{"formula": "short-circuited VN(111)/wz-Al0.86Sc0.14N(0001)/VN(111) heterostructure with each electrode terminated by its V plane", "case": "8 cation layers thick, ordered alloy with minority cations in zigzag chains, rock-salt VN strained to match the film, abrupt interfaces, single domain", "xc": "LDA on r²SCAN+rVV10 geometries", "remark": "the same calculation in HSE06 missed its lab check", "E_C − E_F at the interface that the polarisation points away from [eV]": 0.90, "electron Schottky barrier height with polarization pointing toward the interface [eV]": 1.72, "Schottky barrier for holes Φ_Bp (P away from the contact) [eV]": 2.47, "E_F − E_V at the interface that the polarisation points towards [eV]": 1.65}
{"formula": "SiMe3Cl adsorbed on fluorinated α-Al2O3(0001), with 5.1 terminal F and 5.1 bridging F per nm²", "case": "molecular adsorption, coverage 0.73 nm⁻²", "xc": "HSE06-D3//r²SCAN+rVV10", "remark": "not checked against measurements", "energy of adsorption, negative when adsorption is favorable [eV]": -0.86}
{"formula": "amorphous SiO2 with 1.4 free OH per nm²", "case": "etch step (*O)2SiF2 + HF(g) + H2O(g) → (*O)SiF3 + *OH + H2O(g) (HF breaking the Si-O back bond, with H2O as the proton's relay; once the site has reacted with 1 HF), at the Si that starts bonded to F at 1.58, F at 1.58, O at 1.59 and O at 1.60 Å, whose 1.60 Å bond breaks, 1.45 nm² cell", "xc": "RPBE//r²SCAN+rVV10", "remark": "not checked against measurements; a better way to the gas may need less; one patch of a glass that a learned potential made; one site of one small amorphous model; the surface is metastable, as it has a lower form", "desorption energy E_des of the volatile product [eV]": 0.62}
{"formula": "reaction Rh(cod)(Cp)* + H* → Rh(cod)* + CpH* on Rh(211) precovered with 11.2 H per nm²", "case": "1.78 nm² cell, cod: 1,5-cyclooctadiene", "xc": "harmonic transition-state theory on optB88-vdW//rev-vdW-DF2", "remark": "the same calculation in rev-vdW-DF2 missed its lab check on clean surfaces' barriers; an adsorbate's ring lies on the surface, and has nearly left its metal; the barrier may be too high, as the path starts above the reactants' lowest state; the barrier may be too low, as DFT didn't follow the whole path; DFT didn't follow the whole path; may be too fast, as any rise to the separated fragments isn't counted", "log10 of the forward reaction rate per site in s⁻¹ at unit coverages and 200 °C": -4.7, "log10 of the forward reaction rate per site in s⁻¹ at unit coverages and 300 °C": -1.7, "log10 of the forward reaction rate per site in s⁻¹ at unit coverages and 400 °C": 0.5}
{"formula": "OH-terminated m-HfO2(-111) (terminal OH: 2.3 nm⁻², bridging OH: 2.3 nm⁻²)", "case": "Cl atom (bonded to Hf, and to Hf of the surface) of intact adsorbed HfCp2Cl2, surface concentration Γ = 0.76 nm⁻²", "xc": "r²SCAN+rVV10", "r(Cl-Hf) [Å]": 2.76, "adsorbate–substrate bond distance d(Cl–Hf) [Å]": 2.62, "vertical offset Δz from the highest non-H atom of the pre-adsorption surface [Å]": 0.7}
{"formula": "bare Ti(0001)", "case": "surface Ti atom (bonded to H and 9 Ti, and to O of the adsorbate; 0.1 Å above the adsorbate-free surface's top heavy atom; one of 2 alike) beside reacted EtOH (split into C2H5O (on Ti) and H (on Ti)), coverage 0.84 per nm²", "xc": "r²SCAN+rVV10", "remark": "other products may be lower", "r(Ti-H) [Å]": 2.03, "smallest bond length d(Ti–Ti) [Å]": 2.76, "longest Ti–Ti bond length [Å]": 3.05, "r(Ti_surf–O_ads) [Å]": 2.14}
{"formula": "amorphous As2Se3", "case": "one H2O molecule, at one cell's bottleneck, centred 2.07 Å from the nearest atom of the undisturbed glass, closest contact H to Se 2.15 Å, at the transition state", "xc": "r²SCAN+rVV10", "remark": "a learned potential made the glass; one of the path's saddles is unconfirmed, so the barrier may be too low; a lower path may be missing", "total Bader charge of the molecule [e]": -0.06, "maximum intramolecular bond length d_max [Å]": 0.985, "maximum host-atom displacement [Å]": 0.98, "glass strain energy [eV]": 0.60}
{"formula": "fluorinated anatase TiO2 (001) with terminal F at 4.7 atoms per nm²", "case": "etch step *TiF + *O + HF(g) + HF(g) → *TiF-F + *O-H + HF(g) (HF splitting its H-F bond over TiF and O, with a second HF as the proton's relay), surface unit cell of 1.28 nm²", "xc": "rev-vdW-DF2//r²SCAN+rVV10", "remark": "not checked against measurements; a higher saddle may lie on the way; the saddle covers only a later part of the step", "intrinsic barrier from the adsorbed state [eV]": 0.48, "relative energy of the transition state, with the separated reactants as zero [eV]": -0.67, "overall activation energy with desorption included, taken as the largest climb from any state to a later one [eV]": 0.55}
{"formula": "Co", "sg": "P63/mmc", "case": "in uniaxial strain normal to (0001), lateral lattice held", "xc": "r2SCAN", "true stress σ at a tensile strain of 1.2% [GPa]": 4.46, "true stress σ at a tensile strain of 3% [GPa]": 10.6, "true stress σ at a tensile strain of 6% [GPa]": 18.7, "true stress σ at a tensile strain of 9% [GPa]": 24.6}
{"formula": "interstitial H in amorphous In-Si oxide (In:Si = 5:1)", "case": "mean over sites", "xc": "HISS + transition-state theory with r²SCAN prefactors", "remark": "a learned potential made the glass; not checked against measurements; in r2SCAN it would probably ionise first at some sites", "base-10 logarithm of the transition-state-theory rate (per second) of the lowest-barrier H hop between metal neighbors, q = -1, 100 °C": 2.0, "base-10 logarithm of the transition-state-theory rate (per second) of the lowest-barrier H hop between metal neighbors, q = -1, 250 °C": 5.2, "base-10 logarithm of the transition-state-theory rate (per second) of the lowest-barrier H hop between metal neighbors, q = -1, 400 °C": 6.9}
{"formula": "the aqueous cleavage of the Si-N bond of Si(NH2)F2-N(SiH3)2 (a cluster model of silicon nitride) by two HF", "case": "3 further explicit waters, etchant at 1 mol/L, its parts already together, associative path", "xc": "LC-ωPBE-D3(BJ)/SMD//B3LYP-D4", "remark": "this method missed its lab check; no saddle was found, so a constrained structure stands in for it", "G(TS1) − G(separated reactants) for Si–F formation at 25 °C [kJ mol⁻¹]": 39.7}
{"formula": "In-Ga-Zn oxide (amorphous, 3:1:2 metal atomic ratio)", "case": "In atom (bonded to 6 O; 2.72 Å from the defect) at two interstitial H from a split H2 (charge 0; as one H on metal and a hydroxyl; the metals nearest to either H are Zn at 1.6 Å, Zn at 1.9 Å, Ga at 2.3 Å, Zn at 2.5 Å and In at 2.7 Å)", "xc": "r2SCAN", "remark": "such values missed their lab check, which had only other elements; a learned potential made the glass; includes a lasting rearrangement of the glass", "¹¹⁵In NMR quadrupolar coupling parameter C_Q [MHz]": 228, "EFG tensor asymmetry": 0.47}
{"formula": "4H-SiC", "sg": "P63mc", "case": "Mo on Si's site, 4H polytype, charge -1, spin 3/2, on the quasi-cubic site of Si, about Cs symmetry, nucleus: Mo with 4 C at 2.05 to 2.09 Å, part of the defect and with the most spin", "xc": "r²SCAN on HSE06 geometries", "remark": "transition-metal guests' couplings missed their lab check; the orbital term is left out, and may be large", "⁹⁵Mo Fermi contact coupling [MHz]": 39.2, "anisotropic ⁹⁵Mo hyperfine constant b (A∥ = a + 2b) [MHz]": -6.56}
{"formula": "H-passivated Ge(001)-(2×1)", "case": "neutral In atom on Ge's site, surface cell area 1.28 nm²", "xc": "r²SCAN+rVV10", "avg. In-host bond length (top atomic layer) [Å]": 2.67, "average bond length between In in the second atomic layer and its host neighbors [Å]": 2.61, "mean In–host bond length at a layer-3 site between the dimer rows [Å]": 2.59, "average In–host bond length, third atomic layer, beneath a dimer row [Å]": 2.58, "average In–host bond length, fourth atomic layer, between dimer rows [Å]": 2.58, "mean In–host bond length in the fourth atomic layer (under a dimer row) [Å]": 2.54}
{"formula": "rhombohedral perovskite LaAlO3", "case": "vanadium on the Al site", "xc": "r2SCAN", "vanadium Bader net charge at a total defect charge of +2 [e]": 2.37, "vanadium Bader net charge at a total defect charge of +1 [e]": 2.19, "vanadium Bader net charge at a total defect charge of 0 [e]": 1.91, "vanadium Bader net charge at a total defect charge of -1 [e]": 1.57}
{"formula": "W(110), with half a layer of O in threefold hollows (2×1)", "case": "surface W atom (bonded to O and 10 W, and to Si of the adsorbate; 1.1 Å below the adsorbate-free surface's top heavy atom) beside the adsorbed product of the step SiH3(NiPr2) → SiH3* + NiPr2*, coverage 0.88 per nm²", "xc": "PBEsol ΔSCF on r²SCAN+rVV10 geometries", "remark": "its lab check passed, but had no case like this; the product may have lower forms", "W 4f7/2 core-level binding energy relative to E_F (calibrated against one experimental peak) [eV]": 31.31, "E_B(W 4f7/2) − E_B(substrate W 4f7/2) [eV]": -0.08}